Computed values

| compound | case | theory | principal ¹³C hyperfine value (smallest in size) [MHz] | principal ¹³C hyperfine value (middle in size) [MHz] | principal ¹³C hyperfine value (largest in size) [MHz] | core-polarization part of the isotropic ¹³C hyperfine coupling [MHz] |
|---|---|---|---|---|---|---|
| 4H-SiC | oxygen interstitial complexed with a substitutional beryllium impurity at the silicon site (O<sub>i</sub>–Be<sub>Si</sub>), 4H polytype, charge -1, spin 1/2, on the quasi-cubic site of Si, about Cs symmetry, nucleus: C with 1 O at 1.36 Å and 2 Si at 1.81 Å, with the most spin | HSE06 | 6.85 | 10.2 | 212 | -78.0 |